DFT results

crystal & system & functional & remark & E_ads of the molecule (negative = bound) [eV] \\
\hline
clean copper (111) surface & dimethylbis(methylcyclopentadienyl)hafnium adsorbed on a full inhibitor layer of butanethiol (bound by BuSH → C4H9S* + ½ H2; 6.1 per nm²), in-plane cell area 1.48 nm² & optB88-vdW//r2SCAN+rVV10 & not checked against measurements & -0.68 \\
a-HfO₂ with a surface OH coverage of 6.7 per nm² & tetrakis(dimethylamido)hafnium adsorbed on a full inhibitor layer of p-toluidine (bound by toluidine + OH* → C7H8N* + H2O; 4.2 per nm²), in-plane cell area 1.19 nm² & HSE06-D3(BJ)//r2SCAN+rVV10 & not checked against measurements; one patch of a glass that a learned potential made & -0.71 \\